Computed values

At the r2SCAN level, Ga6Ag5Mg (C2/m, monoclinic) shows a ratio of absorption cross-section to particle volume for a small sphere suspended in water at wavelengths of 400 to 700 nm of 11 μm²/μm³ and a ratio of absorption cross-section to particle volume for a small sphere suspended in water at wavelengths of 700 to 1350 nm of 2.1 μm²/μm³.
At the r2SCAN level, ZnAu6Mg5 (Immm, orthorhombic) shows a ratio of absorption cross-section to particle volume for a small sphere suspended in water at wavelengths of 400 to 700 nm of 7.2 μm²/μm³ and a ratio of absorption cross-section to particle volume for a small sphere suspended in water at wavelengths of 700 to 1350 nm of 2.4 μm²/μm³.